DFT results

Calculations on La2MgRh4Ge3 (P-4m2) with r²SCAN yield a volume of 18.8 Å3/atom.